First-principles data

amorphous InGaZnO4 of low density (5.53 g/cm³), H atom (neighbours Ga at 1.67 Å (which has 4 O), In at 2.00 Å (5 O); nearest O at 2.46 and 2.53 Å) at an O vacancy holding one H (charge 0; as H on metal; the missing O was bonded to 3 In and 1 Ga; nearest metals Ga at 1.9 Å, In at 2.3 Å, In at 2.5 Å, In at 2.8 Å and In at 2.9 Å) by LAK on r2SCAN geometries (remark: a learned potential made the glass; this form is never the stable one in HSE06) -> s contribution to the local spin moment in the PAW sphere 0.005 electrons